Simulation summary

[r2SCAN] Sc₄Sb₃ (310) [I4̄3d, #220]: surface energy = 0.92 J/m²